r²SCAN gives Hg substituting for Al at the Σ7 (321)[-111] symmetric tilt grain boundary in fcc Al (one Hg atom per 0.30 nm² of boundary, pulled along its normal at 0 K with the lateral lattice held, 52-site bicrystal 4.9 Å across at its narrowest with boundaries 14 Å apart, strain counted from the clean bicrystal's length) (remark: a rearranged structure's, as its atoms slid first) a distance between the Al-Al neighbours that the load stretches most (at the highest stress) of 4.17 Å, a radius of the largest void, to the nearest nucleus (at the highest stress) of 2.5 Å and a largest lateral slip between neighbouring atoms (at the highest stress) of 1.4 Å.